DFT results

## YRhCuGe$_2$ in I$\bar{4}$m2, #119
r2SCAN results
yttrium electric field gradient (V$_{zz}$): -0.66 ×10²¹ V/m²
Y-site field-gradient asymmetry parameter: 0.00
rhodium electric field gradient (V$_{zz}$): -1.88 ×10²¹ V/m²
Rh-site field-gradient asymmetry parameter: 0.00
copper electric field gradient (V$_{zz}$): 1.91 ×10²¹ V/m²
Cu-site field-gradient asymmetry parameter: 0.00

## PuNbO$_6$ in R$\bar{3}$, #148
r2SCAN+U results
niobium electric field gradient (V$_{zz}$): -0.80 ×10²¹ V/m²
Nb-site field-gradient asymmetry parameter: 0.08
absolute value of the nuclear quadrupole coupling constant of niobium: 6.18 MHz
highest NQR transition frequency for Nb: 1.03 MHz
oxygen electric field gradient (V$_{zz}$): 5.50 ×10²¹ V/m²
O-site field-gradient asymmetry parameter: 0.04

## La$_6$C$_2$O$_3$N in C2/m, #12
r2SCAN results
carbon electric field gradient (V$_{zz}$): 0.14 ×10²¹ V/m²
C-site field-gradient asymmetry parameter: 0.04
nitrogen electric field gradient (V$_{zz}$): 0.41 ×10²¹ V/m²
N-site field-gradient asymmetry parameter: 0.12
absolute value of the nuclear quadrupole coupling constant of nitrogen: 0.203 MHz
highest NQR transition frequency for N: 0.158 MHz

## C$_{26}$H$_{46}$Si$_2$ in P$\bar{1}$, #2
r2SCAN+rVV10 results
silicon electric field gradient (V$_{zz}$): 2.47 ×10²¹ V/m²
Si-site field-gradient asymmetry parameter: 0.11